DFT results

| Compound | Symmetry | Method | Remark | Electron band mass [m_0] |
|---|---|---|---|---|
| Ba4P2S | Cmce | r2SCAN+D3(BJ)-ATM | - | 0.27 |
| RbCsTeF6 | P3 | DFT (PBEsol) | doubtful: two programs disagree under PBEsol | 4.97 |
| ordered PbZnS1.5Se0.5 | P3m1 | TASK | - | 0.51 |
| ordered Cs0.5K0.5HBr2 | I422 | DFT (PBEsol) | - | 0.35 |
| Hf3TeSe8 | R-3m | HSE06 hybrid DFT | - | 0.47 |
| ScTlSe2 | P63/mmc | MN15-L | - | 0.42 |
| HgCd5Se2Te4 | C2 | DFT (PBEsol) | doubtful: the gap is so narrow that the bands may be inverted | 0.03 |
| BaYS2F | P4/mmm | HSE06 hybrid DFT | - | 0.38 |